| crystal | symmetry | theory | density of states at the Fermi level [per eV per atom] |
|---|---|---|---|
| tetragonal Al2Y5Ge | I4/mcm, no. 140 | DFT-r2SCAN | 0.67 |